First-principles data

Task: estimate the DFT-PBEsol result for diffusive transport of scandium along the Rh(111)/TiN(111) coincidence interface (TiN terminated by Ti) (coincidence-site match of 16:13 surface cells, θ = 13.9°, TiN strain -0.4%, -0.4%) (remark: the same calculation in r2SCAN missed its lab check; an idealized interface; metastable, as the host can rebuild around the defect).
Answer: Sc–V pair migration energy along [1̄01] (Rh sites) 2.08 eV and Sc–V pair migration energy along [12̄1] (Rh sites) 2.08 eV

Q: What does DFT-r2SCAN give for Sc diffusion along the coincident-site Rh(111)/SiO₂(0001) heterointerface (O-terminated α-quartz SiO₂) (coincidence-site match of 13:4 surface cells, θ = 13.9°, SiO₂ strain -1.5%, -1.5%) (remark: this method missed its lab check; an idealized interface; metastable, as the host can rebuild around the defect)?
A: The Sc–V pair migration energy along [1̄01] (Rh sites) is 2.16 eV, the Sc–V pair migration energy along [12̄1] (Rh sites) is 2.16 eV, the scandium interstitial or interstitialcy migration barrier in the [1̄01] direction is 1.72 eV and the scandium interstitial or interstitialcy migration barrier in the [12̄1] direction is 1.72 eV.